DFT results

crystal  symmetry  functional  remark  highest Γ-point phonon frequency [cm-1]
titanium gallium phosphide (Ti₂GaP)  #166  DFT (PBEsol)  without LO-TO splitting  441